Q: What does r2SCAN+rVV10 give for the reaction O-Hf(C5H5)(NMe2)2* + O3 → O-Hf(NMe2)2(C5H5O3)* (oxidant's insertion; following O-H* + HfCp(NMe2)3 → O-Hf(C5H5)(NMe2)2* + HNMe2; the grafted Hf is bonded to one O of the surface) on α-cristobalite SiO₂(101) with 4.9 single Si-OH groups per nm² (1.63 nm² supercell) (remark: not checked against measurements; an electron probably moves on adsorption; its electronic state is in doubt; the surface has already gained unpaired spins)?
A: The adsorption energy before reaction, E(adsorbed) − E(separated) is -0.68 eV.

Task: estimate the HSE06-D3(BJ)//r2SCAN+rVV10 with a CCSD(T) cluster correction result for the reaction NH3(g) → NH2* + H* (dissociative adsorption) at the two atoms of one dimer (bare Si and bare Si) on H/Si(001)-(2×1), H-covered everywhere but the reaction site (2.36 nm² supercell) (remark: not checked against measurements).
Answer: adsorption energy before reaction, E(adsorbed) − E(separated) -1.35 eV and reaction energy ΔE, separated reactants → product -2.39 eV